{"compound": "In3Pd4Mg2", "space_group": "No. 164", "system": "Au_Pd center (14-fold site), site fraction 1/16", "method": "DFT-PBEsol", "energy of substitution [eV]": 0.38}